{"compound": "reaction 1/3 [CuCl]3(g) + 1/2 H2(g) → Cu(s) + HCl(g)", "method": "optB88-vdW//rev-vdW-DF2", "remark": "this method missed its lab check, putting depositions too far uphill", "electronic reaction energy [eV]": -0.17, "reaction free energy with each gas at 1 bar (200 °C) [eV]": -0.23, "reaction free energy with each gas at 1 bar (300 °C) [eV]": -0.25, "reaction free energy with each gas at 1 bar (400 °C) [eV]": -0.26}
{"compound": "reaction Cu(hfac)(cod)(g) + 3/2 [Al(CH3)2Cl]2(g) + 10 H2(g) → CuAl(s) + 2 Al(CH3)3(g) + cod(g) + CH3CCH(g) + C2H4(g) + 3 HCl(g) + 2 H2O(g) + 6 HF(g)", "system": "cod: 1,5-cyclooctadiene, hfac: hexafluoroacetylacetonate", "method": "rev-vdW-DF2", "remark": "this method missed its lab check, putting depositions too far uphill", "electronic reaction energy [eV]": 2.49, "reaction free energy with each gas at 1 bar (200 °C) [eV]": -0.37, "reaction free energy with each gas at 1 bar (300 °C) [eV]": -1.17, "reaction free energy with each gas at 1 bar (400 °C) [eV]": -1.93}
{"compound": "the reaction Ir(hfac)(CO)2(g) + 15/2 N2O(g) → Ir(s) + 5/2 CF2O(g) + 9/2 CO2(g) + 15/2 N2(g) + HF(g)", "system": "hfac: hexafluoroacetylacetonate", "method": "optB88-vdW//rev-vdW-DF2", "remark": "this method missed its lab check, putting depositions too far uphill", "electronic reaction energy [eV]": -19.09, "reaction free energy with each gas at 1 bar (200 °C) [eV]": -24.60, "reaction free energy with each gas at 1 bar (300 °C) [eV]": -25.64, "reaction free energy with each gas at 1 bar (400 °C) [eV]": -26.70}
{"compound": "reaction 5 MoH2Cp2(g) + 3 SiH3CH3(g) → Mo5Si3(s) + 53/5 CpH(g) + 36/5 H2(g)", "method": "rev-vdW-DF2", "remark": "this method missed its lab check, putting depositions too far uphill", "electronic reaction energy [eV]": 0.26, "reaction free energy with each gas at 1 bar (200 °C) [eV]": -6.57, "reaction free energy with each gas at 1 bar (300 °C) [eV]": -7.94, "reaction free energy with each gas at 1 bar (400 °C) [eV]": -9.29}